Simulation summary

crystal, case, method, remark, result
amorphous HfO2 with 6.7 OH per nm², "tetrakis(dimethylamido)hafnium adsorbed on a full inhibitor layer of (3-aminopropyl)triethoxysilane (bound by APTES + H* → SiC7H18NO2* + C2H6O; 1.7 per nm²), 1.19 nm² cell", optB88-vdW//r2SCAN+rVV10, not checked against measurements; one patch of a glass that a learned potential made, "adsorption energy for molecular (undissociated) adsorption, negative if favourable -1.19 eV"
clean TiN(100), "reaction RuCpEt(CO)2 → Ru(C5H5)(CO)2* + Et* (RuCpEt(CO)2 = dicarbonyl(cyclopentadienyl)(ethyl)ruthenium) at a full inhibitor layer of acetylacetone (enol) (bound by Hacac → C5H7O2* + ½ H2; 3.4 per nm²), 1.78 nm² supercell, gas pressure 10 Pa", transition-state theory on r2SCAN+rVV10, "not checked against measurements; from a constrained structure, not a true saddle; its electronic state is in doubt; with estimated vibrations", "log10(A / s⁻¹) for the reaction from the adsorbed state at 250 °C 13.7; log10 of the surface reaction rate constant relative to the adsorbed state, k in s⁻¹, T = 250 °C -32.6"
a-SiO2 surface terminated by 4.1 Si-CH3 nm⁻², "tetrakis(ethylmethylamido)hafnium adsorbed, cell footprint 1.45 nm²", transition-state theory on rev-vdW-DF2//r2SCAN+rVV10, not checked against measurements; one patch of a glass that a learned potential made; the slab may have a lower form, Arrhenius activation energy for molecular desorption (250 °C) 0.66 eV; log10 of the first-order rate constant for molecular desorption in s⁻¹ at 150 °C 11.3; log10 of the first-order rate constant for molecular desorption in s⁻¹ at 250 °C 12.8